We ran r2SCAN+rVV10 on Ag-doped polar orthorhombic Hf0.5Zr0.5O2 (Pca2₁) with Ag on 6.25% of cation sites and charge-compensating vacancies on 4.69% of O sites (mechanically free, single Hf15Zr15Ag2O61 SQS, monodomain, long axis as 1, polarization as 3, sign of P taken from the fluorite reference) and found that its clamped-ion elastic modulus C33 is 430 GPa.